DFT results

We ran DFT-LDA on LiTcO4 [Cmcm] (remark: doubtful: it includes the strain energy of another functional's geometry) and found that its E_form is -1.87 eV atom⁻¹.
We ran vdW-DF3-opt2 on intermetallic PtRh4 [#87] and found that its E_form is -0.02 eV atom⁻¹.
When C7H6N4O [#2] is calculated with MS-PBEl (remark: doubtful: it includes the strain energy of another functional's geometry), the E_form is 0.11 eV atom⁻¹.
We ran DFT (PBEsol) on intermetallic CaYPd2Sn2 [#164] and found that its E_form is -0.87 eV atom⁻¹.
We ran OFR2 on intermetallic Ta3Ti3Ir2 [#155] (remark: doubtful: it includes the strain energy of another functional's geometry) and found that its E_form is -0.56 eV atom⁻¹.
We ran r2SCAN meta-GGA on the iron cobalt gallium germanide Fe8Co4GaGe3 [#215] and found that its E_form is -0.11 eV atom⁻¹.
When S4Se2TiZr2 [#8] is calculated with rev-vdW-DF2, the E_form is -1.51 eV atom⁻¹.
We ran WC on the lead magnesium sulfide Pb4MgS5 [#79] (remark: doubtful: it includes the strain energy of another functional's geometry) and found that its E_form is -0.83 eV atom⁻¹.